Simulation summary

At the r2SCAN level, IrAl3 in P63/mmc (Na3As-type structure, in shear on (0001) along [-12-10], other stresses relaxed) shows a length of the most stretched Ir–Al bond at 0% shear strain of 2.793 angstrom, a length of the most stretched Ir–Al bond at 1.4% shear strain of 2.809 angstrom, a length of the most stretched Ir–Al bond at 3.5% shear strain of 2.834 angstrom, a length of the most stretched Ir–Al bond at 7% shear strain of 2.881 angstrom, a length of the most stretched Ir–Al bond at 10.5% shear strain of 2.934 angstrom and a length of the most stretched Ir–Al bond at 14% shear strain of 2.991 angstrom.